| Crystal | Space group | Method | Remark | E<sub>form</sub> [eV per atom] |
|---|---|---|---|---|
| La<sub>2</sub>Rh<sub>3</sub>CuGa<sub>4</sub> | P-4m2, no. 115 | r²SCAN+SOC | doubtful: it includes the strain energy of another functional's geometry | -0.7 |
| Cs<sub>2</sub>CdGeSO<sub>3</sub> | P1, no. 1 | PBEsol+D3(BJ) | doubtful: it includes the strain energy of another functional's geometry | -1.5 |
| Ru<sub>2</sub>Co<sub>5</sub>Cu<sub>5</sub> | P3m1, no. 156 | PET-OMat-S (machine-learned potential) | - | 0.1 |
| PbCd4Te5 | Imm2 | HSE06 | - | -0.5 |